Calculated properties

r2SCAN run on Hf2Ni2Cu3 (C2/m) finished: DOS at E_F with SOC = 0.60 per eV per atom, cohesive energy per atom with spin-orbit coupling (SOC) = 4.98 eV atom⁻¹
r2SCAN run on Hf3Ga4 (Cmcm, no. 63) finished: DOS at E_F with SOC = 0.44 per eV per atom
r2SCAN+rVV10 run on Tl2MnV2Se6 (C2/m, no. 12) finished: DOS at E_F with SOC = 0.35 per eV per atom
r2SCAN+rVV10 run on KPbCu2Br6 (P1, no. 1) finished: DOS at E_F with SOC = 0.13 per eV per atom
r2SCAN run on CrIrPt2 (P4/mmm, no. 123) finished: DOS at E_F with SOC = 1.02 per eV per atom, cohesive energy per atom with spin-orbit coupling (SOC) = 5.28 eV atom⁻¹
r2SCAN run on C15 NpIr2 finished: DOS at E_F with SOC = 1.25 per eV per atom
r2SCAN+U run on RaSm2Mn2O7 (I4/mmm, no. 139) (remark: 4f levels left out) finished: DOS at E_F with SOC = 0.08 per eV per atom
r2SCAN+rVV10 run on HgInCl (I4/mmm, no. 139) finished: DOS at E_F with SOC = 0.07 per eV per atom